First-principles data

Co$_{4}$HfZrSi$_{4}$ (C2/m, no. 12)
functional: DFT (PBE)
V/N: 13.4 Å³ per atom